Calculated properties

TASK run on O-site N with added H close to the a-HfO2/a-InGa3Zn2O8 interface, within non-crystalline InGa3Zn2O8, 0.6 Å from interface no. 1 (remark: one site in one model; a metastable level in HSE06; the glass itself may hold the carrier; the passivant doesn't stay bonded at the defect; includes a wider rearrangement of the stack; the same calculation in HSE06 missed its lab check) finished: transition level above valence band of amorphous InGa3Zn2O8 (+4/+3) = 2.25 eV, transition level above valence band of amorphous InGa3Zn2O8 (+3/+2) = 1.79 eV, transition level above valence band of amorphous InGa3Zn2O8 (+2/+1) = 1.93 eV
TASK run on N-decorated O vacancy near the interface of amorphous Al2O3 on amorphous InGa3Zn2O8, within non-crystalline Al2O3, 0.7 Å from interface no. 1 (remark: one site in one model; a metastable level in HSE06; includes a wider rearrangement of the stack; an unsure charge correction; its depth differs with its charge; the same calculation in HSE06 missed its lab check) finished: transition level above valence band of amorphous InGa3Zn2O8 (+4/+3) = 1.24 eV